First-principles data

| compound | space group | system | functional | remark | ionization potential (IP) [eV] | measured |
|---|---|---|---|---|---|---|
| Al2 Mg1 O4 | No. 63 | (130) face, MgO termination above 2 O, from the bulk band edges | DFT-HSE06 | - | 6.62 | - |
| F3 In1 Mn1 | No. 2 | (010) face, 2 F termination above Mn, from the bulk band edges | r2SCAN+U+rVV10 | - | 4.36 | - |
| ordered Mg<sub>0.25</sub>Cd<sub>0.25</sub>Zn<sub>0.5</sub>Te | No. 121 | (102) face, MgCdZn<sub>2</sub>Te<sub>4</sub> termination above MgCdZn<sub>2</sub>Te<sub>4</sub>, from the bulk band edges | r2SCAN+rVV10 | - | 5.59 | - |
| BaRuO4F | P-1 | (001) surface, ending in 2 O over Ru, from the bulk band edges | DFT-HSE06 | - | 6.60 | - |
| Cu2ZnSiS4 | Pmn21 | (110) surface, ending in ZnS over CuS, from the bulk band edges | DFT-HSE06 | - | 5.63 | - |
| S1 Sn1 | No. 63 | (001) face, a half-occupied layer of S1 Sn1 termination above S1 Sn1, from the bulk band edges | r2SCAN+rVV10 | - | 5.23 | S1 Sn1 (Pnma): ionisation energy = 4.71 eV (single crystal, 300 K, XPS) |
| Al4 O7 Zn1 | No. 15 | (201) face, Al termination above O, Al and 2 O, from the bulk band edges | DFT-HSE06 | - | 8.40 | - |
| C<sub>7</sub>H<sub>5</sub>LaO<sub>7</sub>S | No. 2 | (1-10) face, 2 H (out of 3 H) termination above H (out of 3 H) and CHO<sub>2</sub>, from the bulk band edges | DFT-HSE06 | - | 6.50 | - |
| CuMg5O6 | C2/m | (10-1) surface, ending in O over CuMg5O4, from the bulk band edges | DFT-r2SCAN | - | 4.42 | - |
| orthorhombic LiO<sub>2</sub> | - | (010) face, O termination above Li, from the bulk band edges | DFT-r2SCAN | - | 5.63 | - |
| ordered Ca<sub>2</sub>Ge<sub>0.5</sub>Si<sub>0.5</sub> | No. 166 | (0001) face, Ca termination above Ge, from the bulk band edges | DFT-r2SCAN | - | 2.97 | - |
| CuAuF5 | P-1 | (011) surface, ending in F over F and CuAuF, from the bulk band edges | DFT-HSE06 | - | 9.46 | - |
| Mn3 Nb1 O16 P4 | No. 1 | (101) face, O termination above O and O, from the bulk band edges | DFT-HSE06 | - | 7.79 | - |
| Co1 Cu1 O8 P2 | No. 11 | (001) face, O termination above P, from the bulk band edges | DFT-r2SCAN | The electron affinity lies outside the usual range, so it may be wrong | 9.23 | - |
| ScCrF6 | Fm-3m | (110) surface, ending in half a plane of F over ScCrF2, from the bulk band edges | r2SCAN+U | - | 9.32 | - |
| Ba2 Ge1 Se4 | No. 11 | (001) face, Ba termination above Se, from the bulk band edges | DFT-HSE06 | - | 4.47 | - |